{"formula": "glassy InGaZnO4", "case": "In atom (bonded to 6 O; 3.67 Å from the defect) at an O vacancy (charge +2; the missing O was bonded to 3 In and 1 Zn; nearest metals In at 2.1 Å, Zn at 2.2 Å, In at 2.4 Å, In at 2.9 Å and Ga at 3.0 Å)", "xc": "r2SCAN", "remark": "not checked against measurements; a learned potential made the glass; without the cell's charged background, about 0.2 eV higher per unit of positive charge; with the core hole its sign may differ", "initial-state In 1s binding-energy shift (relative to its element's mean in the defect-free film) [eV]": 0.33, "initial-state In 1s binding-energy shift (relative to the same atom without the defect) [eV]": 0.44}
{"formula": "gas-phase dissociative electron attachment e⁻ + GeH(OMe)3 → Ge(OMe)3⁻ + H", "xc": "r2SCAN-D4//ωB97X-D3(BJ)", "remark": "not checked against measurements", "thermochemical threshold energy at 0 K [eV]": 0.86}
{"formula": "amorphous HfO2 with 6.7 OH per nm²", "case": "reaction O-H* + HfCp(NMe2)3 → O-Hf(C5H5)(NMe2)2* + HNMe2 (HfCp(NMe2)3 = (cyclopentadienyl)tris(dimethylamido)hafnium) at a full inhibitor layer of benzenethiol (bound by PhSH + OH* → C6H5S* + H2O; 4.2 per nm²), 1.19 nm² cell, gas at 10 Pa", "xc": "transition-state theory on r2SCAN+rVV10", "remark": "not checked against measurements; a higher saddle may lie on the way; a surface atom is drawn up, over an unknown barrier; an unconfirmed saddle; one patch of a glass that a learned potential made; with estimated vibrations", "Arrhenius activation energy of the reaction from the adsorbed state (250 °C) [eV]": 3.19, "log10 of the prefactor of the reaction from the adsorbed state in s⁻¹ (250 °C)": 8.1, "log10 of the rate constant of the reaction from the adsorbed state in s⁻¹ (250 °C)": -22.7, "log10 of the reaction probability per collision (250 °C)": -34.9}
{"formula": "α-cristobalite SiO2(101) with 4.9 single silanols per nm²", "case": "etch step (*O)3SiF + H2S(g) → (*O)2SiF(SH) + *OH (H2S breaking the Si-O back bond), 1.63 nm² cell", "xc": "rev-vdW-DF2//r2SCAN+rVV10", "remark": "not checked against measurements", "adsorption energy before reaction (negative if bound) [eV]": -0.47, "reaction energy (from the separated reactants to the product) [eV]": 1.13, "reaction energy (from the separated reactants to the product, at the best site found) [eV]": 0.34}
{"formula": "silver (Ag)", "sg": "Fm-3m", "case": "Ag-site Be at the (111) ISF, with respect to the same site in the bulk", "xc": "RPBE on rescaled r2SCAN geometries (VASP)", "remark": "not checked against measurements", "site energy (1.2 Å from the fault's middle, in hexagonal stacking) [eV]": -0.002, "site energy (3.6 Å from the fault's middle, in cubic stacking) [eV]": 0.007}
{"formula": "silicon (Si)", "case": "complex of a substitutional Al atom and interstitial H (Al_{Si}–H_{i}), charge 0, Cs symmetry, local vibrational mode: the highest of 2, mainly a stretch of Si-H", "xc": "r2SCAN", "remark": "rough, as the stretch pulls hard on its neighbours", "isotope shift of the harmonic wavenumber (D in place of the defect's H) [cm-1]": -641.8, "harmonic H/D wavenumber ratio (D in place of the defect's H)": 1.401}
{"formula": "pristine Ru(0001)", "case": "surface Ru atom (bonded to 9 Ru, and to C of the adsorbate; level with the adsorbate-free surface's top heavy atom; one of 3 alike) beside the adsorbed product of the step Ru(dmbd)(CO)3 → Ru(dmbd)(CO)2* + CO* (dmbd = 2,3-dimethylbutadiene), adsorption density 0.99 nm⁻²", "xc": "r2SCAN ΔSCF on r2SCAN+rVV10 geometries", "remark": "its lab check passed, but had no case like this; the product may have lower forms", "core-level Ru 3d5/2 binding energy (from the Fermi level, calibrated to one measured line) [eV]": 279.59, "core-level Ru 3d5/2 binding-energy shift (relative to the substrate's own line) [eV]": -0.40, "initial-state part of the Ru 3d5/2 shift (relative to the substrate's own line) [eV]": -0.34, "final-state (screening) part of the Ru 3d5/2 shift (relative to the substrate's own line) [eV]": -0.06}
{"formula": "GaRu", "sg": "Pm-3m", "case": "slip on (100) with slip vector [001]", "xc": "PBEsol on r2SCAN geometries", "remark": "not checked against measurements", "unstable stacking fault energy (relaxed only along the normal) [mJ/m²]": 1332}